DFT results

According to DFT-HSE06, spinel CdIn2O4 (Fd-3m) has a calculated lowest direct bandgap of 2.61 eV.
According to r2SCAN, for the best-conducting or the mean polarisation, BiPd₂Sb (#187) has a first plasmon energy E_p (best-conducting or mean polarisation) of 14.16 eV.
According to DFT-r2SCAN, BBeHfTc (#38) has an atomic volume of 11.7 A^3/atom.
At the DFT-r2SCAN level, Cu₄PdTi (#216) shows a net spin moment of 0.00 Bohr magnetons per atom.
According to DFT-r2SCAN, GeIrZr (#189) has an atomic volume of 17.2 A^3/atom.
At the r2SCAN+rVV10 level, Se₄ThY₂ (#65) shows a formation energy from the elements of -2.02 eV atom⁻¹.
According to DFT-r2SCAN, AgPbMgF5 (Pbcn) has a formation energy from the elements of -2.69 eV atom⁻¹.
At the DFT-r2SCAN level, AgH₃La (#221) shows a theoretical density of 6.80 g/cm3, an E_hull (compound itself excluded from the hull) of 332 meV per atom, a cohesive energy (E_coh) of 2.98 eV atom⁻¹ and a N(E_F) of 0.30 per eV per atom.
At the G0W0 with spin-orbit coupling level, LiNaO₆Te₂ (#146) shows a calculated E_gap of 2.84 eV.
According to DFT-r2SCAN, CuNi₃P₈ (#2) has an atomic volume of 15.0 A^3/atom.
At the r2SCAN, of the electrons alone level, ClTe (#12) shows a birefringence magnitude of 0.989 and an index of refraction of 2.826.
According to DFT-r2SCAN, BiMgNa (#189) has a theoretical density of 5.14 g/cm3, a cohesive energy (E_coh) of 2.15 eV atom⁻¹ and a N(E_F) of 0.042 per eV per atom.
According to DFT-r2SCAN, CaK₄Se₄Zn (#23) has a formation energy from the elements of -1.42 eV atom⁻¹.
According to DFT-r2SCAN, Be₂GePd₂ (#139) has a theoretical density of 7.80 g/cm3, an E_hull (compound itself excluded from the hull) of 243 meV per atom, a cohesive energy (E_coh) of 4.15 eV atom⁻¹ and a N(E_F) of 0.31 per eV per atom.
According to DFT-r2SCAN, As₂Ga₂Y₃ (#166) has a theoretical density of 5.71 g/cm3, an E_hull (compound itself excluded from the hull) of 19 meV per atom, a cohesive energy (E_coh) of 4.75 eV atom⁻¹ and a N(E_F) of 0.27 per eV per atom.
At the r2SCAN, static, by perturbation theory level, GeLi₂O₄Zn (#7) shows a static Kurtz–Perry coefficient d_KP of 0.59 pm/V and a static SHG coefficient d for parallel polarizations in the optimal direction of 1.29 pm/V.
According to DFT-PBEsol, Au₃Na₄ (#220) has a theoretical density of 6.91 g/cm3 and a N(E_F) of 0.37 per eV per atom.
At the r2SCAN+rVV10 level, B₄BeLiN₅ (#63) shows an E_hull (compound itself excluded from the hull) of 23 meV per atom.
At the DFT-r2SCAN level, Li₂Pd (#191) shows a formation energy from the elements of -0.35 eV atom⁻¹.
At the r2SCAN+D4 level, FNZr (#166) (remark: without LO-TO splitting) shows a highest-frequency Γ mode without LO–TO splitting of 619 cm^-1.
According to Boltzmann equation in PET-MAD, on a structure that the potential relaxed and DFT didn't, P₂S₆Ti (#43) (temperature: 300) has an average κ_L at 300 K (MLIP, BTE) of 2.53 W/(m K), a lattice thermal conductivity along the most conductive direction at 300 K from the Boltzmann transport equation with a machine-learned potential of 3.38 W/(m K), a lowest principal lattice thermal conductivity (LTC) at 300 K from a phonon BTE calculation with a machine learning potential (MLP) of 1.34 W/(m K), a MLIP-based Boltzmann-transport lattice thermal conductivity anisotropy (highest/lowest direction) at 300 K of 2.52, a direction-averaged LTC in the isotopically pure limit at 300 K (MLP-based phonon BTE) of 2.53 W/(m K) and a mean relative phonon linewidth at 300 K (BTE, machine-learning potential) of 1.5 %.
At the r2SCAN+rVV10 with independent particles and r2SCAN+rVV10's gap, where absorption reaches 1 per μm level, I₆K₂Pt (#87) (remark: by direct transitions alone, 0.13 eV above the indirect gap) shows a photon energy at α = 1 × 10⁴ cm⁻¹ of 1.16 eV.
At the DFT-r2SCAN level, O₆RaTa₂ (#162) shows a net spin moment of 0.00 Bohr magnetons per atom.
According to DFT-r2SCAN, Ge3P2 (C2/m) has a formation energy from the elements of 0.02 eV atom⁻¹.